Calculated properties

CsRb2Bi2Cl9 (#164); r2SCAN shifted to the HSE06 gap with spin–orbit coupling; onset of direct absorption at 1 per μm 2.85 eV; computed onset above band gap 0.16 eV; onset of direct absorption at 10 per μm 3.10 eV; direct absorption at 589 nm 0.00 per μm; efficiency of an ideal solar cell 0.5 μm thick by direct absorption 6.0 %
TlGaOS (Pca21); r2SCAN+rVV10 shifted to the HSE06 gap; computed onset above band gap 0.89 eV; onset of direct absorption at 10 per μm 3.07 eV; direct absorption at 589 nm 0.00 per μm; efficiency of an ideal solar cell 0.5 μm thick by direct absorption 6.3 %
CaV2(PO4)3 (#5); r2SCAN+U shifted to the HSE06 gap; computed onset above band gap 0.02 eV; onset of direct absorption at 10 per μm 1.76 eV; direct absorption at 589 nm 0.17 per μm; efficiency of an ideal solar cell 0.5 μm thick by direct absorption 19.8 %
Pd8Al2Bi (Cm); r²SCAN; resistivity times mean free path along worst axis 17.8 ×10⁻¹⁶ Ω m²
titanium phosphide (#194); r²SCAN; states at the Fermi level 0.39 per eV per atom
TiTaMoRu (#99); r²SCAN; colour CIELAB (L*) 82; colour CIELAB (a*) 0.00; colour CIELAB (b*) 4; colour CIELAB (C*) 4
Ac2CdZrO6 (#14); r2SCAN shifted to the HSE06 gap; onset of direct absorption at 1 per μm 5.80 eV; computed onset above band gap 0.69 eV; onset of direct absorption at 10 per μm 6.05 eV; direct absorption at 589 nm 0.00 per μm; efficiency of an ideal solar cell 0.5 μm thick by direct absorption 0.0 %
V6IrPd (#200); r²SCAN; computed band gap 0.00 eV
Cs2KSmCl6 (#225); r2SCAN+rVV10; highest NQR line (Cl) 1.30 MHz
La3Ga4Al2 (#12); r²SCAN; volume 24.4 Å³/atom
NiPuF6 (#148); r2SCAN+U; elastic constant (C15) -7.5 GPa
V5Ga5Al2 (C2/m); r²SCAN; resistivity times mean free path along worst axis 47.5 ×10⁻¹⁶ Ω m²